First-principles data

r2SCAN+SOC run on Cu3SbSe4 [I-42m], V substituting for Sb, 1 in 4 finished: density of states within about 0.4 eV of the Fermi level = 0.358 states/eV per atom
MACE-MPA-0 (machine-learned potential) run on (001) SrRh2As2 surface [P21/c], 12.6 Å film finished: surface energy = 0.7 J/m²
PET-OMat-S (machine-learned potential) run on RuRhCo [P3m1], neutral Ru-on-Co antisite, 27-atom cell, from the pure elements finished: formation energy = 0.0 eV
r2SCAN+rVV10 run on TlCr5S8 [C2/m], neutral point defect V_Cr (site 2 of 3), 28-atom cell, from the pure elements (remark: not the ground state; doubtful: it includes the strain energy of another functional's geometry) finished: formation energy = 4.2 eV
DFT (r2SCAN) run on CrFeCo4 [P-1] (remark: doubtful: the cells may be in different spin or electronic states, so their differences needn't come from the stated change) finished: volume = 11 Å³ per atom
BEEF-vdW run on MgRu2Ge2 [P4/mbm] finished: density of states within about 0.4 eV of the Fermi level = 0.389 states/eV per atom
LAK run on TaVO5 [P4/nmm], point defect Sn_V, 1 in 4 finished: net spin moment of the cell = 0.981 μB, largest spin moment on one atom = 0.085 μB
DFT (PBEsol) run on (10-10) Nb2CoNi3 surface [P63/mmc], 8.2 Å film finished: surface energy = 2.7 J/m²
DFT (LDA) run on SrCF [C2/m], (010) surface, 6.1 Å film finished: surface energy = 0.9 J/m²
DFT (PBEsol) run on Ti3VSi2Ge2 [Pmmm], neutral point defect v_Ti (site 3 of 3), 32-atom cell, from the pure elements finished: formation energy = 2.1 eV
hybrid DFT (HSE06) run on (10-10) YAuIn surface [P-62m], 19.8 Å film finished: density of states within about 0.2 eV of the Fermi level = 0.429 states/eV per atom
TASK run on (101) AcZnAsO surface [P4/nmm], 7.6 Å film finished: ionization energy = 4.1 eV